Simulation summary

Compound, Space group, System, Method, Remark, Result
HfGaAl, P4/nmm, -, DFT-r2SCAN, -, calculated Eg 0.0 eV
TiS2, I41/amd, "Re substituting for Ti (Re(Ti)), substitution level 1/8", AM05, -, calculated highest occupied to lowest unoccupied eigenvalue gap 0.000 eV
PdF4, Fdd2, "O substituting for F (O(F)) (1-fold site), 12.5% O-doped", PBE0-1/3, -, calculated largest gap near EF 3.879 eV; calculated highest occupied to lowest unoccupied eigenvalue gap 3.879 eV; net spin magnetisation per cell 1 Bohr magnetons; highest spin moment of any atom 0.867 Bohr magnetons
Pd6Sb2P, P-62m, "(10-10) surface, 12.0 Å thick", r2SCAN+SOC, -, density of states N(E) averaged over approximately EF ± 0.2 eV 0.439 states/eV per atom
CdZnIn4O8, R3m, "neutral In vacancy (V(In)) (4-fold site), supercell of 28 atoms", DFT-HSE06, -, calculated highest occupied to lowest unoccupied eigenvalue gap 0.000 eV; net spin magnetisation per cell 3 Bohr magnetons; highest spin moment of any atom 0.612 Bohr magnetons
Ca2PtAu, P21/m, "(100) surface, 10.8 Å thick", DFT-HSE06, -, work function Φ 2.5 eV
CoPtNi2, I4/mmm, "(100) surface, 9.0 Å thick", optB86b-vdW, doubtful: it includes the strain energy of another functional's geometry, surface energy σ 2.6 J m⁻²
orthorhombic LaLuO3, -, "Ba substituting for La (Ba(La)), substitution level 1/8", DFT-r2SCAN, -, energy of substitution 3.9 eV
Zr5Te6, P-3m1, "Y substituting for Zr (Y(Zr)) (site 1 of 4), substitution level 1/15", r2SCAN+SOC, doubtful: it includes the strain energy of another functional's geometry, energy of substitution -0.7 eV
MnPd2O6, P-31m, "sheet, 2 layers thick", HSE12, -, ionization potential (IP) 9.5 eV
Sc2Ag3, I4/mmm, "Cd substituting for Ag (Cd(Ag)) (next to 9 Ag and 5 Sc), substitution level 1/15", MACE-MPA-0 (machine-learned potential), -, energy of substitution 0.2 eV
PbCuF4, C2/m, "(010) surface, 5.7 Å thick", LDA+U, "doubtful: the cells may differ in a second way, such as a distortion that only some of them made, so their differences needn't come from the stated change", ionization potential (IP) 7.6 eV
ScZr2Co, Pnma, -, DFT-PBEsol, -, B0 98 GPa
PtCuAl2, Fm-3m, "neutral Pt on the Al site (Pt(Al)), supercell of 32 atoms", DFT-HSE06, -, density of states N(E) averaged over approximately EF ± 0.4 eV 0.217 states/eV per atom
UMn4P2, P42/mnm, "(100) surface, 3.5 Å thick", DFT-r2SCAN, doubtful, surface energy σ 1.3 J m⁻²
La2Ru5Si4, Fmmm, -, DFT-r2SCAN, -, density of states N(E) averaged over approximately EF ± 0.4 eV 0.307 states/eV per atom
InAl5P4Sb2, P1, "As substituting for P (As(P)) (site 2 of 4), substitution level 1/12", DFT-r2SCAN, -, energy of substitution 0.1 eV
WC-type ZrTe, -, "W substituting for Zr (W(Zr)), substitution level 1/18", DFT-PBEsol, -, density of states N(E) averaged over approximately EF ± 0.4 eV 0.391 states/eV per atom
Cr2Co5Ir, I4/mmm, -, DFT-r2SCAN, -, volume per atom 12 Å³ per atom
Cd4ZnSeTe4, Cm, -, DFT-HSE06, -, calculated Eg 1.5 eV
Sr2Pd4GeBi3, P-4m2, "neutral Pd-on-Bi antisite (4-fold site), 30-atom cell", DFT-r2SCAN, -, density of states N(E) averaged over approximately EF ± 0.4 eV 0.495 states/eV per atom
MoRu2Al, P4/mmm, "(110) surface, 6.3 Å thick", DFT-HSE06, -, calculated Eg 0.0 eV
kaliochalcite (KH3Cu2S2O10), -, "Au substituting for Cu (Au(Cu)), substitution level 1/4", WC, doubtful: it includes the strain energy of another functional's geometry, energy of substitution 2.1 eV
Mg5S4Se, I4/mmm, "(100) surface, 7.4 Å thick", DFT-PBEsol, -, surface energy σ 0.9 J m⁻²
InPS, P21/m, -, DFT-r2SCAN, -, volume per atom 21 Å³ per atom
NiAs-type NbS, -, "Cl substituting for S (Cl(S)), substitution level 1/18", rev-vdW-DF2, doubtful: it includes the strain energy of another functional's geometry, energy of substitution 1.9 eV
Zr2Pd9Ga, P4/mmm, "Ti substituting for Zr, 1 in 4", PET-OMAD-S (machine-learned potential), -, energy of substitution 0.7 eV
FeAuZn, P4/nmm, "(110) surface, 8.3 Å thick", HSE12s, -, calculated Eg 0.0 eV
Ge2SiC, Pm, "In substituting for Si (In(Si)) (next to 3 C), substitution level 1/6", r2SCAN+rVV10, doubtful: it includes the strain energy of another functional's geometry, energy of substitution 0.4 eV
InGaSe2, Pmma, -, HSE06+D3, -, calculated Eg 1.5 eV
NaPt3O4, Pm-3n, "Mn substituting for Pt (Mn(Pt)), substitution level 1/12", PBEsol+DMFT, -, largest screened d-shell local moment in the paramagnetic phase 3.728 Bohr magnetons; largest equal-time local magnetic moment of any d shell 3.841 Bohr magnetons
SrPd4Bi2, -, "(001) film, about 11 Å thick (on the ordered crystal's own axes)", DFT-r2SCAN, -, density of states N(E) averaged over approximately EF ± 0.2 eV 0.615 states/eV per atom